DFT results

Calculations on RbCdPO₄ in P2₁/m with r2SCAN yield a root-mean-square displacement of Rb along one axis at 0 K of 0.052 Å, a root-mean-square displacement of Cd along one axis at 0 K of 0.042 Å, a root-mean-square displacement of P along one axis at 0 K of 0.045 Å and a root-mean-square displacement of O along one axis at 0 K of 0.065 Å.
With r2SCAN, we obtain for Nb₂Ir₂InSb in I-42d a root-mean-square displacement of Nb along one axis at 0 K of 0.032 Å, a root-mean-square displacement of Ir along one axis at 0 K of 0.027 Å, a root-mean-square displacement of In along one axis at 0 K of 0.033 Å and a root-mean-square displacement of Sb along one axis at 0 K of 0.031 Å.
With r2SCAN, we obtain for Zr₃Pd₄Bi₄ in I-42m a root-mean-square displacement of Zr along one axis at 0 K of 0.036 Å, a root-mean-square displacement of Pd along one axis at 0 K of 0.037 Å and a root-mean-square displacement of Bi along one axis at 0 K of 0.032 Å.
With r2SCAN, we obtain for half-Heusler YNiBi in F-43m a root-mean-square displacement of Y along one axis at 0 K of 0.038 Å, a root-mean-square displacement of Ni along one axis at 0 K of 0.045 Å and a root-mean-square displacement of Bi along one axis at 0 K of 0.030 Å.
With r2SCAN, we obtain for Sc₃NiSi₃ in C2/m a root-mean-square displacement of Sc along one axis at 0 K of 0.044 Å, a root-mean-square displacement of Ni along one axis at 0 K of 0.044 Å and a root-mean-square displacement of Si along one axis at 0 K of 0.048 Å.
Calculations on Gd₅O₄(SeO₃)₂Br₃ in C2/m with r2SCAN yield a root-mean-square displacement of Gd along one axis at 0 K of 0.032 Å, a root-mean-square displacement of Se along one axis at 0 K of 0.038 Å, a root-mean-square displacement of Br along one axis at 0 K of 0.052 Å and a root-mean-square displacement of O along one axis at 0 K of 0.062 Å.
With r2SCAN, we obtain for YAg₂ScO₄ in P-3m1 a root-mean-square displacement of Ag along one axis at 0 K of 0.047 Å, a root-mean-square displacement of Y along one axis at 0 K of 0.039 Å, a root-mean-square displacement of Sc along one axis at 0 K of 0.044 Å and a root-mean-square displacement of O along one axis at 0 K of 0.055 Å.
With r2SCAN, we obtain for Ag₆MgF₈ in R-3 a root-mean-square displacement of Ag along one axis at 0 K of 0.049 Å, a root-mean-square displacement of Mg along one axis at 0 K of 0.052 Å and a root-mean-square displacement of F along one axis at 0 K of 0.071 Å.